First-principles data

cubic V3W (Fm-3m) / PW91 / theoretical VBM–CBM gap: 0.00 eV
hexagonal strontium digallide (SrGa2) (P6/mmm) / DFT-PBEsol / compression modulus: 47 GPa
RhO2 (P42/mnm) / DFT-PBEsol (remark: without LO-TO splitting) / maximum zone-center phonon frequency (no LO-TO splitting): 738 1/cm
hexagonal close-packed elemental magnesium, at p = 2 GPa / MEAM (force field) / lowest zone-center optical phonon frequency (negative if imaginary): 145.2 1/cm